TaTiRu2 (P4/mmm, tetragonal) was studied in MACE-MPA-0 (machine-learned potential), where its mean atomic volume equals 15 Å3/atom. YLu2B6 (R-3m, rhombohedral) was studied in PET-OMAD-S (machine-learned potential), where its mean atomic volume equals 11 Å3/atom.